CeCu3Gd11O24Sr (101) [P1, #1] by r2SCAN (remark: may be polar) -> E_surf 1.07 J m-2
GeNa3P3Sn2 [Cm, #8] by r²SCAN+rVV10 -> crystal density 3.59 g/cm3, decomposition energy (negative if stable) 34 meV/atom, atomisation energy per atom 3.13 eV per atom
La2YMgO5Cl [Pcca] by r²SCAN+rVV10 -> formation energy per atom -3.52 eV per atom
BaSnGe [P3m1] by r2SCAN -> mean atomic volume 32.0 Å³ per atom
Sc2CoAl3 [P63/mmc] by r2SCAN -> net magnetization 0.04 μB per atom
Pt2Sr3 [R-3, #148] by r2SCAN -> incompressibility 38 GPa
CoSi4 [I4_1/amd, #141] by r2SCAN -> formation energy per atom -0.06 eV per atom
LaPd6Sn [Fm-3m, #225] by LDA -> formation energy per atom -0.65 eV per atom
CCo2SiW3 (111) [Fd-3m, #227], slab: large by learned potential, on a structure that it relaxed and DFT didn't -> MLIP adsorption energy of N (MLIP-relaxed structure, no DFT relaxation) -1.93 eV, MLIP adsorption energy of O (MLIP-relaxed structure, no DFT relaxation) -1.71 eV, ΔE_N* − ΔE_O* (ML potential, geometry relaxed by the same potential and not by DFT) -0.22 eV
MgS6SnTa [P312, #149] by r2SCAN -> net magnetization 0.00 μB per atom
DyRbTe2 [R-3m, #166] by HSE06 -> crystal density 5.57 g/cm3, decomposition energy (negative if stable) -139 meV/atom
Ge6Os7Zr4 [Im-3m, #229] by r2SCAN -> formation energy per atom -0.52 eV per atom
Li4TiO4 [Cmcm], (110) surface by r²SCAN+rVV10 -> E_surf 0.68 J m-2
GeMn2S4 [I-4, #82] by r2SCAN -> maximum atomic magnetic moment μ_max 4.13 μ_B, saturation magnetization 0.00 T, energy of the lowest non-ferromagnetic order relative to the ferromagnetic state -119 meV per magnetic atom; vs experimental value: GeMn2S4 (orthorhombic, Pnma): ordered moment = 4.7 μB (for Mn, 4.2 K)
BiPbRh (131) [Fmmm, #69] by r2SCAN -> work function Φ 4.11 eV
Fe7Ge8Ni8 [F-43m, #216] by r2SCAN -> crystal density 7.19 g/cm3, decomposition energy (negative if stable) 135 meV/atom, atomisation energy per atom 4.44 eV per atom, density of states at the Fermi level 0.19 per eV per atom
DyPt3Si2 (100) [C2/m, #12] by r2SCAN -> E_surf 1.52 J m-2
IrNbTa (100) [Cmmm, #65] by r2SCAN (remark: on (100), C next to Nb, H to Ir) -> r2SCAN dissociative adsorption energy of CH4 (adjacent fragments) -0.48 eV
Al2LiMg2PTe4 [P2_1, #4] by r2SCAN -> net magnetization 0.00 μB per atom
MoO7SnTi [P2_1/c, #14] by G0W0@r²SCAN -> quasi-particle gap from single-shot GW 3.17 eV
Au3Hf4K3Na2O12 [C2/m, #12] by the study of doping limits (r²SCAN, against HSE06's band edges) -> depth of the n-type pinning level below the bottom of the conduction band 3.82 eV
Mg23N16Sn (101) [P1, #1] by r2SCAN -> E_surf 1.27 J m-2
AlBMgO5Zn [Pbam, #55] by r2SCAN -> crystal density 4.22 g/cm3, decomposition energy (negative if stable) 42 meV/atom, atomisation energy per atom 5.71 eV per atom
MgNb4O10 [P1, #1] by HSE06 -> theoretical E_gap 1.26 eV
AlCuF4 [P2_1/c, #14] by derived from HSE06, and from the study of self-trapping (r²SCAN, with the carrier's self-interaction removed), with any spin-orbit correction -> theoretical band gap (including any spin-orbit correction) minus the self-trapped hole level depth 1.41 eV
MgCrO4 [P3121] by r2SCAN -> formation energy per atom -2.19 eV per atom; vs experimental value: MgCrO4 (phase not stated): formation enthalpy = -318.3 kcal/mol
gallium molybdate [Pbcn, #60] by r²SCAN+U -> mean atomic volume 15.9 Å³ per atom
AgNb3 [P4/nmm, #129] by r2SCAN -> formation energy per atom 0.05 eV per atom
V [Im-3m], (211) surface by r2SCAN -> work function Φ 3.94 eV; vs experimental value: V (Im-3m): work function = 4.3 eV (bulk)
Ag2Ga2SeTe3 (101) [C2, #5] by the study of adsorption in HSE06+D4 (starting from r²SCAN+rVV10's structures) -> HSE06-D4 adsorption energy of CO -0.27 eV
ordered Mg0.75Cd0.25S [I4/mmm, #139] by HSE06 -> theoretical minimum direct band gap 3.00 eV, bandgap calculated with spin–orbit coupling (SOC) 1.95 eV
AlMnSi [P4/nmm, #129] by r2SCAN -> mean atomic volume 13.9 Å³ per atom